First-principles data

GGA-PBEsol predicts that a (010) slab of SrRhBi (P2_1/m) (6.8 Å film) has a near-Fermi-level density of states (DOS, window half-width ≈ 0.2 eV) of 0.917 states/eV per atom. HSE gives a (110) slab of Pd2InGa (P4/mmm) (8.7 Å film) a near-Fermi-level density of states (DOS, window half-width ≈ 0.2 eV) of 0.310 states/eV per atom. GGA-PBEsol gives the (11-20) surface of NaZr2AsTe2 (R-3m) (5.9 Å film) a near-Fermi-level density of states (DOS, window half-width ≈ 0.2 eV) of 0.355 states/eV per atom. GAM gives a (10-10) slab of Zr6RuIn (R-3) (4.7 Å film) a near-Fermi-level density of states (DOS, window half-width ≈ 0.2 eV) of 1.253 states/eV per atom. GGA-PBEsol predicts that Nb2FePd (P4/mmm) has a near-Fermi-level density of states (DOS, window half-width ≈ 0.2 eV) of 0.816 states/eV per atom and a Fermi-surface average of vF of 3.708 10⁵ m/s. LDA predicts that the (100) surface of Y2ZrP3 (I4/mmm) (3.9 Å film) has a near-Fermi-level density of states (DOS, window half-width ≈ 0.2 eV) of 0.320 states/eV per atom. r2SCAN+rVV10 predicts that the (110) surface of Ag5Al4 (I4/mmm) (12.3 Å film) (remark: doubtful) has a near-Fermi-level density of states (DOS, window half-width ≈ 0.2 eV) of 0.268 states/eV per atom. r2SCAN+D3(BJ) gives HfZrN2 (Pmmn) a near-Fermi-level density of states (DOS, window half-width ≈ 0.2 eV) of 0.262 states/eV per atom. v2-sregTM predicts that the (100) surface of SrCuRhSb2 (P4/nmm) (6.8 Å film) has a near-Fermi-level density of states (DOS, window half-width ≈ 0.2 eV) of 0.559 states/eV per atom. GGA-PBEsol gives a (111) slab of BaBi3 (Pm-3m) (11.7 Å film) a near-Fermi-level density of states (DOS, window half-width ≈ 0.2 eV) of 0.621 states/eV per atom. HSE predicts that YRh2B2C (I4/mmm) has a near-Fermi-level density of states (DOS, window half-width ≈ 0.2 eV) of 0.214 states/eV per atom. r2SCAN+rVV10 gives a (10-10) slab of BaRh2Sb (R-3m) (7.8 Å film) (remark: doubtful: the average over energy may be far from the value at the Fermi level itself, and can even change the other way) a near-Fermi-level density of states (DOS, window half-width ≈ 0.2 eV) of 0.498 states/eV per atom. r2SCAN+D3(BJ)-ATM gives a (111) slab of Nb2Ru6B (Fm-3m) (9.1 Å film) a near-Fermi-level density of states (DOS, window half-width ≈ 0.2 eV) of 1.003 states/eV per atom. r²SCAN predicts that a (001) slab of RuBiO4 (P2_1/c) (3.7 Å film) (remark: doubtful) has a near-Fermi-level density of states (DOS, window half-width ≈ 0.2 eV) of 0.383 states/eV per atom. r2SCAN+SOC gives a (110) slab of Sr2IrGe (Amm2) (9.5 Å film) a near-Fermi-level density of states (DOS, window half-width ≈ 0.2 eV) of 0.544 states/eV per atom. GGA-PBEsol gives BaPd2Al (Pmmn) a near-Fermi-level density of states (DOS, window half-width ≈ 0.2 eV) of 0.385 states/eV per atom.